{"formula": "Br₂ at the mono-H-terminated Si(111) surface, one H per topmost Si", "case": "coverage 0.87 × 10¹⁴ cm⁻², molecular state", "xc": "r2SCAN+rVV10", "remark": "at best metastable, as a reacted form is lower in r2SCAN+rVV10", "shortest Br(adsorbate)-H(surface) bond length [Å]": 2.09, "largest Δd(Br-Br) on adsorption [Å]": 0.070}